First-principles data

With r2SCAN, we obtain for Ca6Mg5Ga (Immm) a B0 of 28 GPa.
With r2SCAN, we obtain for CaLa3Rh (Pm-3m) a B0 of 37 GPa.